Simulation summary

Crystal	Symmetry	Theory	Theoretical bandgap [eV]	experimental value
CsBiS2	R-3m, No. 166	DFT-HSE06	2.0	CsBiS2 (γ): band gap 1.1 eV
2H-LiNbSe2	-	r2SCAN+rVV10	0.7	-